Calculated properties

Calculations on orthorhombic BrSbTe [Pnma] with r2SCAN+D4 yield a magnetic moment per atom of 0.00 μB/atom. Calculations on orthorhombic Br2Cl2InK3 [Cmmm] with r2SCAN+rVV10 yield a magnetic moment per atom of 0.00 μB/atom. Calculations on tetragonal Ir5P2ScV [P4/mmm] with PBEsol (remark: the magnetic order is undecided) yield a magnetic moment per atom of 0.03 μB/atom. With r²SCAN, we obtain for GeBr2 [P-3m1] a magnetic moment per atom of 0.00 μB/atom. With r²SCAN, we obtain for cubic CGaMn3 [Pm-3m] a magnetic moment per atom of 0.00 μB/atom. Measurements on it find a saturation moment per atom of 0.852 μB (cubic perovskite, ferromagnetic cubic phase). Calculations on tetragonal Bi2CaNi2Zr [I-42d] with r2SCAN+rVV10 yield a magnetic moment per atom of 0.00 μB/atom. Calculations on trigonal AlLiP2Se6 [P312] with rev-vdW-DF2 yield a magnetic moment per atom of 0.00 μB/atom. Calculations on orthorhombic AlSrZn4 [Cmmm] with r²SCAN yield a magnetic moment per atom of 0.00 μB/atom. Calculations on PtCu2Bi [F-43m] with PBEsol yield a magnetic moment per atom of 0.00 μB/atom. With PBEsol, we obtain for trigonal C2KO2Zr3 [P3m1] a magnetic moment per atom of 0.00 μB/atom. With r2SCAN+rVV10, we obtain for tetragonal CsK4SbTe [P4/mmm] a magnetic moment per atom of 0.00 μB/atom. With r2SCAN+rVV10, we obtain for monoclinic AlGaS3 [Cc] a magnetic moment per atom of 0.00 μB/atom.